τ4-Al3FeSi2 (No. 60) by r2SCAN, from the Fermi surface => mean plasma frequency 2.73 eV
tetragonal AlFeSi (No. 107) by r2SCAN, from the Fermi surface => mean plasma frequency 3.17 eV